Computed values

We ran r²SCAN on La₂CdO₄ (C2/m, No. 12) and found that its hole mass (at 7° from a) is 2.3 m_e, its hole mass (along b) is 4.3 m_e and its hole mass (at 7° from the normal to the ab plane) is 5.6 m_e. When Rb₄Mg₃Br₁₀ (I4/mmm, No. 139) is calculated with r2SCAN+rVV10, the hole mass (in the ab plane) is 1.9 m_e and the hole mass (along c) is 32 m_e. When LiUO₂(BO₃) (P2₁/c, No. 14) is calculated with r²SCAN, the hole mass (along c) is 0.47 m_e and the hole mass (along b) is 4.2 m_e. We ran r²SCAN on CsPaPuO₆ (Imma, No. 74) and found that its hole mass (along c) is 9.2 m_e, its hole mass (along a) is 12 m_e and its hole mass (along b) is 18 m_e. We ran r2SCAN+rVV10 on Au₂InAsSe₄ (P1, No. 1) and found that its hole mass (at 20° from [101]) is 0.51 m_e, its hole mass (at 9° from [11−1]) is 1.0 m_e and its hole mass (at 6° from [1−10]) is 3.2 m_e. When SrCrF₅ (P2₁2₁2₁, No. 19) is calculated with r2SCAN+U, the hole mass (along b) is 9.2 m_e. We ran r2SCAN+U+rVV10 on CsTlCoCl₆ (C2, No. 5) and found that its hole mass (along b) is 6.7 m_e and its hole mass (at 9° from a) is 16 m_e. When Ba₂Co(BO₃)₂ (C2/m, No. 12) is calculated with r2SCAN+U, the hole mass (along b) is 2.3 m_e, the hole mass (at 13° from a) is 7.5 m_e and the hole mass (at 13° from the normal to the ab plane) is 35 m_e. When LiAgCeCl₆ (P-31c, No. 163) is calculated with r2SCAN+rVV10, the hole mass (in the ab plane) is 3.9 m_e and the hole mass (along c) is 3.4 m_e. We ran r²SCAN on Na₂HgS₂ (Pbca, No. 61) and found that its hole mass (along c) is 1.9 m_e, its hole mass (along a) is 2.1 m_e and its hole mass (along b) is 40 m_e. When CaAl4O7 (C2/c) is calculated with r²SCAN, the hole mass (at 2° from c) is 0.73 m_e, the hole mass (at 2° from the normal to the bc plane) is 24 m_e and the hole mass (along b) is 49 m_e. When Tl₂SrSe₂ (R-3m, No. 166) is calculated with r2SCAN+rVV10, the hole mass (in the ab plane) is 0.46 m_e and the hole mass (along c) is 0.26 m_e.